Computed values

We ran rev-vdW-DF2 on a (001) film of YbPdZn (about 8 Å thick, with Ce for the outermost Yb) (remark: doubtful) and found that its density of states within about 0.2 eV of the Fermi energy is 1.724 states/eV per atom.